gas-phase dissociation AlMe(OAc) → AlMe + OAc by r2SCAN-D4//ωB97X-D3(BJ) (remark: not checked against measurements) -> BDE at 0 K 4.19 eV
MoCl4 + S channel of gas-phase MoSCl4 dissociation by ωB97M-V//ωB97X-D3(BJ) (remark: not checked against measurements; unsure, as CCSD(T) disagrees) -> BDE at 0 K 2.43 eV